crystal & symmetry & method & result \\
\hline
Zr2Zn15Al2 & R-3m & r²SCAN & quadrupole coupling size (Al) 6.66 MHz; highest NQR line (Al) 2.00 MHz \\
La2MgIr2Al & Ibam & r²SCAN & quadrupole coupling size (Mg) 1.16 MHz; highest NQR line (Mg) 0.342 MHz; field gradient Vzz (Al) -1.03 ×10²¹ V/m²; field gradient's asymmetry (Al) 0.33; quadrupole coupling size (Al) 3.64 MHz; highest NQR line (Al) 1.07 MHz \\
La2NiIr4Ga3 & P-4m2 & r²SCAN & quadrupole coupling size (Ni) 16.0 MHz; highest NQR line (Ni) 7.99 MHz \\
ScNi2Rh & P4/mmm & r²SCAN & quadrupole coupling size (Ni) 7.04 MHz; highest NQR line (Ni) 3.53 MHz; field gradient Vzz (Rh) -7.56 ×10²¹ V/m²; field gradient's asymmetry (Rh) 0.00 \\
La2Pd4ZnSn3 & P-4m2 & r²SCAN & quadrupole coupling size (Zn) 11.9 MHz; highest NQR line (Zn) 3.57 MHz \\
BaAuInAl2 & I4mm & r²SCAN & quadrupole coupling size (In) 30.4 MHz; highest NQR line (In) 5.06 MHz; field gradient Vzz (Al) 1.60 ×10²¹ V/m²; field gradient's asymmetry (Al) 0.63; quadrupole coupling size (Al) 5.66 MHz; highest NQR line (Al) 1.59 MHz \\
Na3LaTi2Nb2O12 & C2 & r²SCAN & quadrupole coupling size (Ti) 8.21 MHz; highest NQR line (Ti) 1.75 MHz; field gradient Vzz (Nb) 3.85 ×10²¹ V/m²; field gradient's asymmetry (Nb) 0.08; quadrupole coupling size (Nb) 29.8 MHz; highest NQR line (Nb) 4.96 MHz \\
BaMg(SeO4)2 & R-3 & r²SCAN & quadrupole coupling size (Mg) 0.786 MHz; highest NQR line (Mg) 0.236 MHz; field gradient Vzz (Se) -0.66 ×10²¹ V/m²; field gradient's asymmetry (Se) 0.00 \\
Eu2Au6Al3 & R-3c & r²SCAN & quadrupole coupling size (Al) 4.75 MHz; highest NQR line (Al) 1.35 MHz \\
Ca2AlVO6 & C2/m & r²SCAN & quadrupole coupling size (Al) 0.465 MHz; highest NQR line (Al) 0.137 MHz; field gradient Vzz (V) 0.55 ×10²¹ V/m²; field gradient's asymmetry (V) 0.73; quadrupole coupling size (V) 0.689 MHz; highest NQR line (V) 0.139 MHz \\
Ga2TeSeS & Cc & r²SCAN+rVV10 & quadrupole coupling size (S) 23.5 MHz; highest NQR line (S) 12.5 MHz \\
Ce2ReAl3 & P63/mmc & r²SCAN & quadrupole coupling size (Al) 8.32 MHz; highest NQR line (Al) 2.49 MHz \\
CaMnIrP2 & I-4m2 & r²SCAN & quadrupole coupling size (Mn) 12.2 MHz; highest NQR line (Mn) 3.64 MHz; field gradient Vzz (P) -6.05 ×10²¹ V/m²; field gradient's asymmetry (P) 0.96 \\
CoMnCr2O6 & R3 & r²SCAN+U & quadrupole coupling size (Mn) 5.24 MHz; highest NQR line (Mn) 1.57 MHz \\
CrN & P63/mmc & r²SCAN & quadrupole coupling size (N) 0.330 MHz; highest NQR line (N) 0.271 MHz \\
NaGaWO5 & C2/c & r²SCAN & quadrupole coupling size (Ga) 8.19 MHz; highest NQR line (Ga) 4.56 MHz; field gradient Vzz (W) 13.5 ×10²¹ V/m²; field gradient's asymmetry (W) 0.82 \\